First-principles data

formula & space group & system & functional & computed E_gap [eV] \\
\hline
GeC & R-3m & (11-20) surface, 9.8 Å film & DFT (PBEsol) & 0.00 \\